Computed values

Task: estimate the DFT (PBEsol) result for half-Heusler SnAuLu.
Answer: DOS within ~0.2 eV of EF 0.072 states/eV per atom, Hill shear modulus 47.26 GPa, Hill-averaged Young's modulus 121.9 GPa, C11 147.9 GPa, C12 70.74 GPa and C44 54.15 GPa

Q: What does DFT (PBEsol) give for wurtzite MgS (P63mc)?
A: The Debye temperature from elastic wave velocities is 346.8 K.